Simulation summary

- Ni2Cu4Al (R3m): EAM (force field) bulk modulus B 98 GPa
- Ag3Al (100) surface (#12), thickness t = 4.0 Å: r2SCAN (remark: doubtful: the cells may differ in a second way, such as a distortion that only some of them made, so their differences needn't come from the stated change) density of states N(E) averaged over approximately E_F ± 0.2 eV 0.261 states/eV per atom
- α-FeSi2, substitutional cadmium impurity at the iron site, on 1 of 8 sublattice sites: LDA density of states N(E) averaged over approximately E_F ± 0.4 eV 0.514 states/eV per atom, net spin magnetisation per cell 0.000 μB, largest atomic spin magnetic moment 0.000 μB, spin polarization around the Fermi energy 10.51 %
- Y3Ag2In (110) surface (#123), thickness t = 5.1 Å: HSE06 density of states N(E) averaged over approximately E_F ± 0.2 eV 1.081 states/eV per atom
- Ni5Al, (010)-cut slab, roughly 11 Å in thickness, corresponding to a {110} face of the cubic parent: PBEsol magnetic moment per atom 0.27 μB per atom
- SnWMoS6, neutral S vacancy (next to 1 Sn and 2 W) in a sheet, 27-atom cell, from the pure elements: PBEsol formation energy E_f 2.51 eV
- Nb3SBr7 (#156), two-dimensional (2D) nanosheet, N = 3 layers: rVV10 calculated energy band gap 0.00 eV
- KH4MnO2Cl3 (#2), neutral potassium vacancy, 44-site supercell: r²SCAN+rVV10 net spin magnetisation per cell 19 μB, largest atomic spin magnetic moment 4.285 μB